Calculated properties

[r2SCAN+SOC] Au3PtGa4 (P4/mmm): E_f = -0.12 eV/atom
[HSE06 hybrid DFT] Ag2ZnSiS2Se2 (Fmm2), on the lattice of Ag2CdSiS2Se2: computed minimum vertical band gap = 1.488 eV
[r2SCAN+rVV10] h-BN (P63/mmc), +1.5% shear strain between [11-20] and [1-100]: strain energy = 2.251 meV atom⁻¹, shear stress component = 5.444 GPa
[HSE06 hybrid DFT] Cu2HgSnSe2Te2 (Fmm2) (remark: doubtful: it includes the strain energy of another functional's geometry): E_f = -0.32 eV/atom
[PET-MAD-S 1.6 (machine-learned potential)] K2CuBi (Cmcm): Hill-averaged shear modulus G_H = 9.20 GPa, aggregate Young's modulus Y (VRH) = 23.52 GPa, ν (Hill average) = 0.278, longitudinal wave speed c_L in a polycrystal = 2.658 km s⁻¹, transverse wave speed c_T in a polycrystalline solid = 1.473 km s⁻¹, Debye temperature from elastic constants = 150.3 K
[r2SCAN meta-GGA] CoNi3S4 (P-43m): computed E_gap = 0.00 eV
[DFT-LDA] silicon carbide (SiC) (Imm2), +3% (001) biaxial strain: strain energy = 30.23 meV atom⁻¹, avg. in-plane stress (+ = tension) = 13.84 GPa
[HSE12s] CrAlCl6 (R-3) (remark: without LO-TO splitting): ω_max(Γ) = 347 cm^-1